{"formula": "ferroelectric Pca2_1 Hf0.5Zr0.5O2(001) film sandwiched between Ti-terminated TiN(111) electrodes under short-circuit conditions", "case": "8 cation planes thick, ordered alloy, rock-salt TiN strained to fit the film, abrupt single-domain model, polarization counted from cubic fluorite, polarized from bottom to top, with one added O atom between cation planes 1 and 2 from the bottom, one per 79 Å², neutral cell", "xc": "PBEsol on r2SCAN+rVV10 geometries", "remark": "not checked against measurements; the film became distorted at an interface", "defect formation energy of the additional O, from O2 at 0 K, without corrections [eV]": -2.47}